First-principles data

crystal	space group	case	method	remark	result	expt.
Nd2Cu2O5	#55	-	r2SCAN linear response, Monte Carlo	-	Néel point calculated by the linear-response method 253 K	-
PtTiSF6	Pmmn	-	r2SCAN+U+rVV10	the magnetic order is undecided	net spin moment 0.1 μ_B/atom	-
Zr2Ta8Mn9 (001) surface	#139	-	r2SCAN	-	surface energy σ 1.6 J/m^2	-
MoRh2Cu	#119	-	r2SCAN	-	atomic volume 14 Å³/atom	-
NiW2O7	#9	-	r2SCAN+U+rVV10	-	density 8.10 g/cm3	-
RuOs2O6	#136	double counting: following, bands: r2scan, kelvin: 600	r2SCAN+DMFT at 600 K, paramagnetic	-	Eg (DMFT, paramagnetic) 0.0 eV; m*/m_band (DMFT) 1.04	-
Mo3C2H	P63/mmc	-	r2SCAN	-	shear elastic modulus 217 GPa; Young's modulus of elasticity 533 GPa	-
Ni3Pd5Cu4	#123	-	PBEsol	-	shear elastic modulus 51 GPa; Young's modulus of elasticity 141 GPa	-
TiNb2C3	P-3m1	-	r2SCAN	-	density 6.85 g/cm3; formation energy with respect to competing phases 10 meV/atom; E_coh per atom 7.50 eV/atom; DOS at EF 0.31 per eV per atom	-
Ti2O3(SO4)	#140	-	r2SCAN+rVV10	-	density 3.47 g/cm3; formation energy with respect to competing phases 208 meV/atom; E_coh per atom 5.68 eV/atom	-
CrMnAsF	#10	-	r2SCAN+rVV10	the magnetic order is undecided	net spin moment 0.2 μ_B/atom	-
K3BaNb2Mo2O12	#43	-	r2SCAN	-	highest magnetic moment on any atom 0.56 μB; saturation magnetisation μ_0M_s 0.00 T; Fermi-level spin polarization magnitude 0.00 %; lowest energy among non-FM spin configurations, referenced to FM -14 meV per magnetic atom	-
MoSeF9	#173	-	r2SCAN+U+rVV10	the magnetic order is undecided	highest magnetic moment on any atom 0.51 μB; saturation magnetisation μ_0M_s 0.07 T; lowest energy among non-FM spin configurations, referenced to FM 0.0 meV per magnetic atom	-
Ti3MnFe2N	#227	-	r2SCAN	-	atomic volume 12 Å³/atom	-
Y3Rh2Sb3 (041) surface	#63	-	r2SCAN	-	surface energy σ 0.9 J/m^2	-
Li2MnGeO4	#31	-	r2SCAN+U	-	density 3.83 g/cm3	-
CrV2O3F3	#31	-	r2SCAN+U	-	shear elastic modulus 76 GPa; Young's modulus of elasticity 198 GPa	-
CdMoN2	P63/mmc	-	r2SCAN	-	formation energy -0.2 eV/atom	-
CoScVS4	#5	-	r2SCAN+rVV10	-	highest magnetic moment on any atom 2.31 μB; saturation magnetisation μ_0M_s 0.09 T; lowest energy among non-FM spin configurations, referenced to FM -81 meV per magnetic atom	-
Ca4NiO5	#164	-	r2SCAN+U	-	atomic volume 13 Å³/atom	-
BaHfAl	Pmmm	-	r2SCAN	-	calculated energy band gap 0.0 eV	-
Tl2MgSnTe4	#121	-	r2SCAN+rVV10	-	atomic volume 33 Å³/atom	-
Cu2SiO3	#4	-	r2SCAN	-	atomic volume 14 Å³/atom	-
CrAuAl2	#2	-	r2SCAN	-	highest magnetic moment on any atom 3.07 μB; saturation magnetisation μ_0M_s 0.00 T; Fermi-level spin polarization magnitude 0.00 %; lowest energy among non-FM spin configurations, referenced to FM -94 meV per magnetic atom	-
Hf2Mn2Fe2Si5	#72	-	r2SCAN	-	highest magnetic moment on any atom 2.60 μB; saturation magnetisation μ_0M_s 0.00 T; Fermi-level spin polarization magnitude 0.00 %; lowest energy among non-FM spin configurations, referenced to FM -52 meV per magnetic atom	-
BaIn2Sn2As2	#166	-	r2SCAN+rVV10	-	net spin moment 0.0 μ_B/atom	-
α-Cu3(AsO4)2	#14	-	r2SCAN+U	-	calculated minimum direct band gap 2.31 eV	-
Al2VO4 (211) surface	#91	-	r2SCAN+U	may be polar	surface energy σ 2.0 J/m^2	-
Ti3W5Ru2	P4/mmm	-	derived from r2SCAN and from the RPA on formation and cohesion (on r2SCAN's orbitals)	-	absolute difference between the RPA and DFT formation energies 0.05 eV/atom	-
Y2CoNi	#109	-	r2SCAN	-	degree of spin polarisation of a current flowing in the best direction 22 %; maximum altermagnetic splitting ΔE_max 0.45 eV; mean altermagnetic band splitting 0.096 eV; energy gain of the most stable altermagnetic configuration over the lowest non-altermagnetic one 4.1 meV per magnetic atom	-
Sb2Te3	#166	-	PBEsol	-	density 6.60 g/cm3; formation energy with respect to competing phases -31 meV/atom; DOS at EF 0.00 per eV per atom	density 6.44 g/cm³ (298 K)
orthorhombic LiO2 (101) surface	-	-	r2SCAN	-	valence band maximum below the vacuum level 4.6 eV	-